compound	system	functional	remark	result
reaction IrO(MeCp)* → Ir(MeCp)* + O* on Ir(100)	-	harmonic transition-state theory on optB88-vdW//rev-vdW-DF2	the same calculation in rev-vdW-DF2 missed its lab check on barriers; an adsorbate's ring lies on the surface, and has nearly left its metal	log10 of the forward rate constant in s⁻¹ (200 °C) 6.5; log10 of the forward rate constant in s⁻¹ (300 °C) 7.5; log10 of the forward rate constant in s⁻¹ (400 °C) 8.3
reaction Rh(EtCp)(chd)* → Rh(chd)* + (EtCp)* on Rh(111) precovered with 10.2 H per nm²	1.57 nm² cell, chd: 1,3-cyclohexadiene	harmonic transition-state theory on RPBE//rev-vdW-DF2	DFT didn't follow the whole path; the saddle is mainly another motion than the bond's breaking; may be too fast, as any rise to the separated fragments isn't counted; the reactant is unbound in this method, so this means little	log10 of the forward rate constant in s⁻¹ (200 °C) 0.0; log10 of the forward rate constant in s⁻¹ (300 °C) 2.1; log10 of the forward rate constant in s⁻¹ (400 °C) 3.6
O atom transfer from adsorbed HCHO to the Al-terminated NiAl(100) surface, leaving CH₂*	-	harmonic transition-state theory on RPBE//rev-vdW-DF2	-	log10 of the forward rate constant in s⁻¹ (200 °C) 6.6; log10 of the forward rate constant in s⁻¹ (300 °C) 7.8; log10 of the forward rate constant in s⁻¹ (400 °C) 8.7; log10 of the backward rate constant in s⁻¹ (300 °C, per site at unit coverages) -5.2; log10 of the reaction probability per collision from the gas (300 °C) 0.0
H₂O* → OH* + H* on Ru(0001) precovered with 2.9 CH₂CHCH₂/nm²	1.02 nm² surface supercell	harmonic transition-state theory on optB88-vdW//rev-vdW-DF2	the same calculation in rev-vdW-DF2 missed its lab check on clean surfaces' barriers	log10 of the forward rate constant in s⁻¹ (200 °C) 7.5; log10 of the forward rate constant in s⁻¹ (300 °C) 8.4; log10 of the forward rate constant in s⁻¹ (400 °C) 9.0; log10 of the backward rate constant in s⁻¹ (300 °C, per site at unit coverages) 3.9
the reaction CH2C(C)C(C)CH2* → CH2C(C)CC* + CH2* on Al/Ru-terminated RuAl(110)	-	harmonic transition-state theory on rev-vdW-DF2	this method missed its lab check on barriers	log10 of the forward rate constant in s⁻¹ (200 °C) -0.4; log10 of the forward rate constant in s⁻¹ (300 °C) 2.0; log10 of the forward rate constant in s⁻¹ (400 °C) 3.8; log10 of the backward rate constant in s⁻¹ (300 °C, per site at unit coverages) 4.7
the reaction Si2H6* → SiH3SiH2* + H* on Si-terminated Mo3Si(110) precovered with 17.7 F per nm²	1.35 nm² cell	harmonic transition-state theory on optB88-vdW//rev-vdW-DF2	the same calculation in rev-vdW-DF2 missed its lab check on clean surfaces' barriers; the surface itself rearranges; it may split as it lands; the layer rearranges into a higher form than its reference, and a lower one may exist	log10 of the forward rate constant in s⁻¹ (200 °C) -16.0; log10 of the forward rate constant in s⁻¹ (300 °C) -11.3; log10 of the forward rate constant in s⁻¹ (400 °C) -8.1
I-elimination step cyclo[C(CH₂CH₃)(SiI)CHCHCHCH]* → cyclo[C(CH₂CH₃)(Si)CHCHCHCH]* + I* on a CoSi₂(110) slab with Co/Si termination	-	harmonic transition-state theory on r²SCAN+rVV10//rev-vdW-DF2	the same calculation in rev-vdW-DF2 missed its lab check on barriers	log10 of the forward rate constant in s⁻¹ (200 °C) 8.0; log10 of the forward rate constant in s⁻¹ (300 °C) 9.0; log10 of the forward rate constant in s⁻¹ (400 °C) 9.6; log10 of the backward rate constant in s⁻¹ (300 °C, per site at unit coverages) 4.0
reaction Zr(N(CH3)2)3(Cp)* + H* → Zr(N(CH3)2)3* + CpH* on Al-terminated D023-ZrAl3(110)	-	harmonic transition-state theory on RPBE//rev-vdW-DF2	a lower path, on which other bonds change too, may exist; a lower minimum lies just before the saddle	log10 of the forward rate constant in s⁻¹ (200 °C, per site at unit coverages) -5.2; log10 of the forward rate constant in s⁻¹ (300 °C, per site at unit coverages) -2.2; log10 of the forward rate constant in s⁻¹ (400 °C, per site at unit coverages) -0.1
(CH₃)₃CNH₂* → (CH₃)₃CNH* + H* on Mo(110) precovered with 3.6 PF₃/nm²	1.12 nm² surface supercell	harmonic transition-state theory on r²SCAN+rVV10//rev-vdW-DF2	the same calculation in rev-vdW-DF2 missed its lab check on clean surfaces' barriers; may be too fast, as any rise to the separated fragments isn't counted	log10 of the forward rate constant in s⁻¹ (200 °C) 5.6; log10 of the forward rate constant in s⁻¹ (300 °C) 6.9; log10 of the forward rate constant in s⁻¹ (400 °C) 7.8
the reaction SiH3Cl* → SiH2Cl* + H* on Si-terminated NiSi2(111) precovered with 5.2 CH2CHCH2 per nm²	1.15 nm² cell	harmonic transition-state theory on RPBE//rev-vdW-DF2	the surface itself rearranges; the layer has a lower arrangement that the search missed; the layer rearranges into a higher form than its reference, and a lower one may exist; the search may have missed a lower arrangement of the layer; the reactant is unbound in this method, so this means little	log10 of the forward rate constant in s⁻¹ (200 °C) -12.2; log10 of the forward rate constant in s⁻¹ (300 °C) -8.1; log10 of the forward rate constant in s⁻¹ (400 °C) -5.3
Hf(NH₃)F₄(ads) → HfF₄(ads) + NH₃(ads) on mixed-terminated (Hf/N) HfN(100)	-	harmonic transition-state theory on optB88-vdW//rev-vdW-DF2	the same calculation in rev-vdW-DF2 missed its lab check on barriers	log10 of the forward rate constant in s⁻¹ (200 °C) 2.3; log10 of the forward rate constant in s⁻¹ (300 °C) 4.2; log10 of the forward rate constant in s⁻¹ (400 °C) 5.5; log10 of the backward rate constant in s⁻¹ (300 °C, per site at unit coverages) 5.2
reaction Hf(CH3)(Cp)* → Hf(Cp)* + CH3* on Si-terminated HfSi(210) (axes b < c < a)	-	harmonic transition-state theory on r²SCAN+rVV10//rev-vdW-DF2	the same calculation in rev-vdW-DF2 missed its lab check on barriers	log10 of the forward rate constant in s⁻¹ (200 °C) -3.8; log10 of the forward rate constant in s⁻¹ (300 °C) -0.9; log10 of the forward rate constant in s⁻¹ (400 °C) 1.2; log10 of the backward rate constant in s⁻¹ (300 °C, per site at unit coverages) 9.2
reaction Co(acac)2* → Co(CH3C(O)CHC(CH2)O)(acac)* + H* on Co/Si-terminated CoSi(100) precovered with 14.1 Si per nm²	1.56 nm² cell, acac: acetylacetonate	harmonic transition-state theory on rev-vdW-DF2	this method missed its lab check on clean surfaces' barriers; the surface itself rearranges; an adsorbed state may be short-lived; may be too fast, as any rise to the separated fragments isn't counted	log10 of the forward rate constant in s⁻¹ (200 °C) 0.4; log10 of the forward rate constant in s⁻¹ (300 °C) 2.4; log10 of the forward rate constant in s⁻¹ (400 °C) 3.9
reaction Al(C2H5)(EtCp)* → Al(EtCp)* + C2H5* on Al-terminated Ni2Al3(10-11)	-	harmonic transition-state theory on optB88-vdW//rev-vdW-DF2	the same calculation in rev-vdW-DF2 missed its lab check on barriers; an adsorbate's ring lies on the surface, and has nearly left its metal; the barrier may be too low, as DFT didn't follow the whole path; the barrier may be far too high, as the path may not begin at the reactant's lowest pose	log10 of the forward rate constant in s⁻¹ (200 °C) 7.0; log10 of the forward rate constant in s⁻¹ (300 °C) 8.1; log10 of the forward rate constant in s⁻¹ (400 °C) 8.9
SiH₃Cl* → SiH₃* + Cl* on a NiSi(111) slab (Ni/Si-terminated) with a preadsorbed EtCp coverage of 1.9 nm⁻²	1.54 nm² surface supercell	harmonic transition-state theory on rev-vdW-DF2	this method missed its lab check on clean surfaces' barriers; an adsorbed state may be short-lived	log10 of the forward rate constant in s⁻¹ (200 °C) 10.2; log10 of the forward rate constant in s⁻¹ (300 °C) 10.5; log10 of the forward rate constant in s⁻¹ (400 °C) 10.8
the reaction CH3N(C)CH2CHCH2* → CH3N(C)CH2CCH2* + H* on Ni(111)	-	harmonic transition-state theory on r²SCAN+rVV10//rev-vdW-DF2	the same calculation in rev-vdW-DF2 missed its lab check on barriers	log10 of the forward rate constant in s⁻¹ (200 °C) 7.7; log10 of the forward rate constant in s⁻¹ (300 °C) 8.7; log10 of the forward rate constant in s⁻¹ (400 °C) 9.4; log10 of the backward rate constant in s⁻¹ (300 °C, per site at unit coverages) 8.3
reaction Ti(C6H6)2* → Ti(cyclo[CCHCHCHCHCH])(C6H6)* + H* on Si-terminated C54-TiSi2(111) precovered with 8.8 Si per nm²	1.82 nm² surface supercell	harmonic transition-state theory on r²SCAN+rVV10//rev-vdW-DF2	the same calculation in rev-vdW-DF2 missed its lab check on clean surfaces' barriers; the search may have missed a lower arrangement of the layer; may be too fast, as any rise to the separated fragments isn't counted	log10 of the forward rate constant in s⁻¹ (200 °C) 1.0; log10 of the forward rate constant in s⁻¹ (300 °C) 3.1; log10 of the forward rate constant in s⁻¹ (400 °C) 4.5; log10 of the reaction probability per collision from the gas (300 °C) 0.0
the reaction RhCl3* → RhCl2* + Cl* on Al/Rh-terminated RhAl(110) precovered with 7.9 CH3 per nm²	1.01 nm² cell	harmonic transition-state theory on optB88-vdW//rev-vdW-DF2	the same calculation in rev-vdW-DF2 missed its lab check on clean surfaces' barriers; an adsorbed state may be short-lived; may be too fast, as any rise to the separated fragments isn't counted	log10 of the forward rate constant in s⁻¹ (200 °C) 8.7; log10 of the forward rate constant in s⁻¹ (300 °C) 9.4; log10 of the forward rate constant in s⁻¹ (400 °C) 9.9
surface reaction Al(CH₃)₂* → Al(CH₃)* + CH₃* on η2 CuAl(001) (Al/Cu termination, b < c < a setting)	-	harmonic transition-state theory on rev-vdW-DF2	this method missed its lab check on barriers	log10 of the forward rate constant in s⁻¹ (200 °C) 9.5; log10 of the forward rate constant in s⁻¹ (300 °C) 10.2; log10 of the forward rate constant in s⁻¹ (400 °C) 10.7; log10 of the backward rate constant in s⁻¹ (300 °C, per site at unit coverages) 7.5
scission of Al(CH₃)₂Cl* into Al(CH₃)Cl* and CH₃* on Al-terminated θ CuAl₂ (001), precovered with 2.2 1-(dimethylamino)-2-propanolate per nm²	1.83 nm² cell, dmap: 1-dimethylamino-2-propoxide	harmonic transition-state theory on RPBE//rev-vdW-DF2	the surface itself rearranges; the layer rearranges into a higher form than its reference, and a lower one may exist; getting through the layer probably has a higher barrier; may be too fast, as any rise to the separated fragments isn't counted	log10 of the forward rate constant in s⁻¹ (200 °C) 4.2; log10 of the forward rate constant in s⁻¹ (300 °C) 5.7; log10 of the forward rate constant in s⁻¹ (400 °C) 6.8; log10 of the reaction probability per collision from the gas (300 °C, if the layer doesn't block it) -9.6
the reaction CH2CH2I* + O* → CH2ICH* + OH* on W(110)	-	harmonic transition-state theory on RPBE//rev-vdW-DF2	the path's real top is probably higher; only an estimate, as no saddle converged	log10 of the forward rate constant in s⁻¹ (200 °C, per site at unit coverages) 2.4; log10 of the forward rate constant in s⁻¹ (300 °C, per site at unit coverages) 4.4; log10 of the forward rate constant in s⁻¹ (400 °C, per site at unit coverages) 5.8
the reaction Ti(HCl)(NH2)CpCl* → Ti(NH2)CpCl* + HCl* on N/Ti-terminated TiN(100)	-	harmonic transition-state theory on optB88-vdW//rev-vdW-DF2	the same calculation in rev-vdW-DF2 missed its lab check on barriers; close to its periodic image, so may depend on the cell's size; a reactant or product has no intact minimum	log10 of the forward rate constant in s⁻¹ (200 °C) 11.5; log10 of the forward rate constant in s⁻¹ (300 °C) 11.8; log10 of the forward rate constant in s⁻¹ (400 °C) 12.0
reaction Rh(CH2CHCH2)(CO)2* → Rh(CH2CHCH2)(CO)* + CO* on Si-terminated MnP-type RhSi(011) (axes b < a < c) precovered with 20.2 Rh per nm²	1.58 nm² surface supercell	harmonic transition-state theory on r²SCAN+rVV10//rev-vdW-DF2	the same calculation in rev-vdW-DF2 missed its lab check on clean surfaces' barriers; an adsorbed state may be short-lived; it may split as it lands; the surface itself rearranges; may be too fast, as any rise to the separated fragments isn't counted	log10 of the forward rate constant in s⁻¹ (200 °C) 11.4; log10 of the forward rate constant in s⁻¹ (300 °C) 11.9; log10 of the forward rate constant in s⁻¹ (400 °C) 12.2